Computed values

With r²SCAN, we obtain for Sr3Al3Si2NbO14 in P321 a compression modulus of 107 GPa.

Calculations on TiCoGa2 in Cmcm with PBEsol yield a compression modulus of 152 GPa.

With SevenNet-l3i5 (machine-learned potential), we obtain for Cu2ZnGeS2Te2 in C2 a compression modulus of 59 GPa.

With rVV10, we obtain for CH4As2Te in P2_1/c a compression modulus of 8 GPa.

Calculations on In3Se2S2 in C2/m with MACE-MPA-0 (machine-learned potential) yield a compression modulus of 40 GPa.

Calculations on YZnPb2 in P4/nmm with PET-OMAD-S (machine-learned potential) yield a compression modulus of 54 GPa.

With PET-OMat-S (machine-learned potential), we obtain for In5P4Sb in R3m a compression modulus of 51 GPa.

Calculations on Ba3GeO in Pm-3m with PBEsol yield a compression modulus of 42 GPa.

With PET-OMAD-S (machine-learned potential), we obtain for Cs2ZnS2 in Ibam a compression modulus of 22 GPa.

Calculations on YTiVIr2 in I-4m2 with HSE06 yield a compression modulus of 175 GPa.

With PET-OMat-S (machine-learned potential), we obtain for CaTlInPbCl6 in R3 a compression modulus of 21 GPa.

With PET-OMat-S (machine-learned potential), we obtain for In3B2Sb5 in I-4m2 a compression modulus of 52 GPa.